DFT results

r2SCAN+rVV10 gives Ba2F2MnTe2 (No. 115) a bulk elastic modulus of 45 GPa.

r2SCAN meta-GGA predicts that Au3Ba2SbSn4 (No. 115) has a bulk elastic modulus of 59 GPa.

r2SCAN+rVV10 predicts that SSeSi (No. 65) has a bulk elastic modulus of 19 GPa.

r2SCAN meta-GGA predicts that MoN2Zn (No. 186) has a bulk elastic modulus of 256 GPa.